{"formula": "Al3PSb2", "sg": "Imm2, no. 44", "xc": "DFT-PBEsol", "ρ [g/cm3]": 3.782, "average distance from each atom to its closest neighbor [angstrom]": 2.475, "unit-cell edge length a [angstrom]": 4.194, "b-axis length [angstrom]": 12.58, "cell length c [angstrom]": 5.917, "average nearest-neighbor distance at the 4-coordinate Al site [angstrom]": 2.572}
{"formula": "Al2InP2N", "sg": "I-4m2, no. 119", "xc": "DFT-PBEsol", "ρ [g/cm3]": 3.842, "average distance from each atom to its closest neighbor [angstrom]": 2.201, "unit-cell edge length a [angstrom]": 3.746, "cell length c [angstrom]": 15.08, "average nearest-neighbor distance at the 4-coordinate N site [angstrom]": 2.027}